elementary step N2O* → N2* + O* on EtCp-covered Mo(110) (2.3 EtCp nm⁻²), surface cell area 1.75 nm²
functional: harmonic transition-state theory on RPBE//rev-vdW-DF2
remark: an adsorbed state may be short-lived; it may split as it lands
log₁₀ of the forward rate constant kf (s⁻¹) at 200 °C: 12.7
log₁₀ of the forward rate constant kf (s⁻¹) at 300 °C: 12.8
log₁₀ of the forward rate constant kf (s⁻¹) at 400 °C: 12.8

Al(CH2CHCH2)(C2H5)* dissociation to Al(CH2CHCH2)* + C2H5* on NiAl(100)-Al
functional: harmonic transition-state theory on optB88-vdW//rev-vdW-DF2
remark: the same calculation in rev-vdW-DF2 missed its lab check on barriers; the barrier may be far too high, as the path may not begin at the reactant's lowest pose
log₁₀ of the forward rate constant kf (s⁻¹) at 200 °C: 1.8
log₁₀ of the forward rate constant kf (s⁻¹) at 300 °C: 3.6
log₁₀ of the forward rate constant kf (s⁻¹) at 400 °C: 4.9
log10 of the site-normalized backward rate constant in s⁻¹ at unit coverages, 300 °C: 2.3

reaction Ir(C2H4)2(Cp)* → Ir(C2H4)(Cp)* + C2H4* on Ir(111) precovered with 3.7 NH per nm², surface cell area 1.61 nm²
functional: harmonic transition-state theory on optB88-vdW//rev-vdW-DF2
remark: the same calculation in rev-vdW-DF2 missed its lab check on clean surfaces' barriers; the layer has a lower arrangement that the search missed; the search may have missed a lower arrangement of the layer; a lower path, on which other bonds change too, may exist; DFT didn't follow the whole path; may be too fast, as any rise to the separated fragments isn't counted
log₁₀ of the forward rate constant kf (s⁻¹) at 200 °C: -6.9
log₁₀ of the forward rate constant kf (s⁻¹) at 300 °C: -3.6
log₁₀ of the forward rate constant kf (s⁻¹) at 400 °C: -1.3
log10 of the reactive sticking probability at 300 °C, assuming no blocking by the layer: -12.1

the reaction Rh(C2H4)2(Cp)* → Rh(C2H4)(Cp)* + C2H4* on Rh(111) precovered with 12.7 H per nm², 1.57 nm² cell
functional: harmonic transition-state theory on rev-vdW-DF2
remark: this method missed its lab check on clean surfaces' barriers; only an estimate, as no saddle converged; may be too fast, as any rise to the separated fragments isn't counted
log₁₀ of the forward rate constant kf (s⁻¹) at 200 °C: 2.0
log₁₀ of the forward rate constant kf (s⁻¹) at 300 °C: 4.3
log₁₀ of the forward rate constant kf (s⁻¹) at 400 °C: 5.9

reaction Ni(acac)2* → Ni(acac)* + acac* on Al-terminated Ni2Al3(10-11), acac: acetylacetonate
functional: harmonic transition-state theory on optB88-vdW//rev-vdW-DF2
remark: the same calculation in rev-vdW-DF2 missed its lab check on barriers
log₁₀ of the forward rate constant kf (s⁻¹) at 200 °C: 10.8
log₁₀ of the forward rate constant kf (s⁻¹) at 300 °C: 11.0
log₁₀ of the forward rate constant kf (s⁻¹) at 400 °C: 11.2
log10 of the site-normalized backward rate constant in s⁻¹ at unit coverages, 300 °C: -0.3
log10 γ at 300 °C, γ = reaction probability per gas-surface collision: 0.0

reaction Hf(N(CH3)2)4(NH2)* + H* → Hf(N(CH3)2)3(NH2)* + HN(CH3)2* on Hf/N-terminated HfN(100)
functional: harmonic transition-state theory on rev-vdW-DF2
remark: this method missed its lab check on barriers; a much lower path may exist
log10 of the forward reaction rate per site in s⁻¹ at unit coverages and 200 °C: -7.6
log10 of the forward reaction rate per site in s⁻¹ at unit coverages and 300 °C: -3.9
log10 of the forward reaction rate per site in s⁻¹ at unit coverages and 400 °C: -1.4
log10 of the site-normalized backward rate constant in s⁻¹ at unit coverages, 300 °C: -3.4

reaction Al(dmap)I* → AlI* + dmap* on Al/Cu-terminated η2-CuAl(001) (axes b < c < a), dmap: 1-dimethylamino-2-propoxide
functional: harmonic transition-state theory on rev-vdW-DF2
remark: this method missed its lab check on barriers; DFT didn't follow the whole path
log₁₀ of the forward rate constant kf (s⁻¹) at 200 °C: 1.3
log₁₀ of the forward rate constant kf (s⁻¹) at 300 °C: 3.3
log₁₀ of the forward rate constant kf (s⁻¹) at 400 °C: 4.7
log10 of the site-normalized backward rate constant in s⁻¹ at unit coverages, 300 °C: 6.9

step RuCl2(CO)3* + H* → RuCl(CO)3* + HCl* on Al-terminated RuAl(100) at a pre-existing H coverage of 13.0 per nm², surface cell area 1.07 nm²
functional: harmonic transition-state theory on optB88-vdW//rev-vdW-DF2
remark: the same calculation in rev-vdW-DF2 missed its lab check on clean surfaces' barriers; the layer rearranges into a higher form than its reference, and a lower one may exist; it may split as it lands; only an estimate, as no saddle converged; may be too fast, as any rise to the separated fragments isn't counted
log10 of the forward reaction rate per site in s⁻¹ at unit coverages and 200 °C: -10.6
log10 of the forward reaction rate per site in s⁻¹ at unit coverages and 300 °C: -6.4
log10 of the forward reaction rate per site in s⁻¹ at unit coverages and 400 °C: -3.4

the reaction HCOOH* → COOH* + H* on Ru(10-15) precovered with 1.8 (EtCp) per nm², 1.69 nm² cell
functional: harmonic transition-state theory on r²SCAN+rVV10//rev-vdW-DF2
remark: the same calculation in rev-vdW-DF2 missed its lab check on clean surfaces' barriers; an adsorbed state may be short-lived; the saddle is mainly another motion than the bond's breaking
log₁₀ of the forward rate constant kf (s⁻¹) at 200 °C: 11.7
log₁₀ of the forward rate constant kf (s⁻¹) at 300 °C: 11.9
log₁₀ of the forward rate constant kf (s⁻¹) at 400 °C: 12.1

CHC* → CH* + C* on aluminum/copper-terminated θ-CuAl2(101)
functional: harmonic transition-state theory on optB88-vdW//rev-vdW-DF2
remark: the same calculation in rev-vdW-DF2 missed its lab check on barriers; the saddle has no imaginary mode on a rigid slab; the surface itself rearranges
log₁₀ of the forward rate constant kf (s⁻¹) at 200 °C: 1.4
log₁₀ of the forward rate constant kf (s⁻¹) at 300 °C: 3.4
log₁₀ of the forward rate constant kf (s⁻¹) at 400 °C: 4.9

SiCl4* ⟶ SiCl3* + Cl* on a 7.6 nm⁻² Si-precovered, Si-terminated IrSi(011) surface (b < a < c), surface cell area 1.57 nm²
functional: harmonic transition-state theory on optB88-vdW//rev-vdW-DF2
remark: the same calculation in rev-vdW-DF2 missed its lab check on clean surfaces' barriers; the saddle is mainly another motion than the bond's breaking; may be too fast, as any rise to the separated fragments isn't counted
log₁₀ of the forward rate constant kf (s⁻¹) at 200 °C: 7.4
log₁₀ of the forward rate constant kf (s⁻¹) at 300 °C: 8.2
log₁₀ of the forward rate constant kf (s⁻¹) at 400 °C: 8.8
log10 γ at 300 °C, γ = reaction probability per gas-surface collision: -3.2

H transfer to the surface (SiH3CH3* → SiH2CH3* + H*) on the Si-terminated (112) slab of tetragonal WSi2 with a preadsorbed F layer of 16.9 atoms nm⁻², surface cell area 1.24 nm²
functional: harmonic transition-state theory on r²SCAN+rVV10//rev-vdW-DF2
remark: the same calculation in rev-vdW-DF2 missed its lab check on clean surfaces' barriers; the surface itself rearranges; the layer rearranges into a lower form than its reference; the layer has a lower arrangement that the search missed; counts from the reactant's rearranged layer; the top may be too high, as its layer is in a higher form than the reactant's; may include a further rebuilding of the surface
log₁₀ of the forward rate constant kf (s⁻¹) at 200 °C: -6.8
log₁₀ of the forward rate constant kf (s⁻¹) at 300 °C: -3.7
log₁₀ of the forward rate constant kf (s⁻¹) at 400 °C: -1.4